Simulation summary

crystal, case, functional, remark, "kinetic isotope effect on the forward rate, hydrogen over deuterium (at 125 °C)", "kinetic isotope effect on the forward rate, hydrogen over deuterium (at 400 °C)", "kinetic isotope effect on the reverse rate, hydrogen over deuterium (at 125 °C)", "kinetic isotope effect on the reverse rate, hydrogen over deuterium (at 400 °C)"
regular Ga–O bond near the Al₂O₃/In₀.₅Ga₀.₅As(110) interface, "0.0 Å into the amorphous Al2O3 from interface 1, the upper (110) face of In0.5Ga0.5As against Al2O3, total charge 0, reaction: Ga-O + H2 → Ga-H + H-O", r²SCAN + harmonic transition-state theory, one path at one site in one model; only H's modes are counted; no tunnelling; not checked against measurements, 1.8, 1.9, 3.3, 2.2